| Crystal | Symmetry | System | Theory | Remark | Result |
|---|---|---|---|---|---|
| K2InBiIBr5 | P1 | - | DFT (PBEsol) | - | volume 39 Å³/atom |
| intermetallic ZnAg5 | P4/mmm | - | r2SCAN meta-GGA | - | density 10.02 g/cm³; mean distance to the nearest neighbour 2.821 Å; lattice constant a 2.911 Å; lattice constant c 11.84 Å; mean distance from the Zn site to its 12 nearest neighbours 2.800 Å |
| scandium aluminum nitride ScAlN2 | P3m1 | at p = 2.5 GPa | evGW0@r²SCAN | - | theoretical smallest direct gap 4.929 eV |
| palladium tin fluoride PdSnF6 | R-3 | -0.75% isotropic strain within the (0001) plane | PET-MAD-S 1.6 (machine-learned potential) | without LO-TO splitting | highest zone-center phonon 529 cm-1 |